compound & space group & system & observed & functional & result \\
\hline
SrGaAl2Si & P-3m1 & (11-20) surface, 6.3 Å film & - & PBE & surface energy 0.7 J/m² \\
tetragonal thallium gallium selenide (TlGaSe$_2$) & I4/mcm & (100)-oriented surface, slab thickness = 15.6 Å & bulk TlGaSe2 (C2/c): band gap 1.93 eV (indirect) & HSE06@PBE & calculated band gap 1.0 eV \\
trigonal lanthanum oxyselenide (La$_2$O$_2$Se) & P$\bar{3}$m1 & neutral selenium vacancy, supercell size: 30 atoms & - & PBEsol & mean outward shift of the defect site's first shell of neighbours -0.014 Å; largest shift of a host atom 0.022 Å \\
Ga4PbSi & R3m & Mg substituting for Pb, 1 in 4 & - & PBEsol & density of states within about 0.4 eV of the Fermi level 0.408 states/eV per atom \\
monoclinic ordered Hg$_{0.8}$Zn$_{0.2}$Se & Cm & neutral selenium vacancy (site 3 of 5), 30-atom host supercell, chemical potentials taken from the elemental phases & - & PET-MAD-S 1.6 (machine-learned potential) & formation energy 1.6 eV \\
HfZrO4 & P-4m2 & neutral Zr vacancy, 24-atom cell, from the pure elements & - & PBEsol & formation energy 16.5 eV \\
tin(II) oxide (SnO) & - & sheet & - & HSE06 & calculated band gap 4.0 eV \\
Cd4Se3S & P-43m & - & - & revPBE & energy of mixing from CdS and CdSe in the F-43m structure 4.444 meV/atom \\
(110) L10 PtZn surface & - & slab thickness = 6.1 Å & - & MACE-MPA-0 (machine-learned potential) & surface energy 1.5 J/m² \\
Al6As2PSb3 & Pmm2 & - & - & r²SCAN & volume 26 Å³ per atom \\
tetragonal ordered Hf$_{0.5}$Zr$_{0.5}$N & P4/mmm & - & - & MACE-MPA-0 (machine-learned potential) & formation energy -1.8 eV per atom \\
SnGeO4 & I41md & (110) surface, 4.7 Å film & - & HSE06@PBE & electron affinity 6.0 eV \\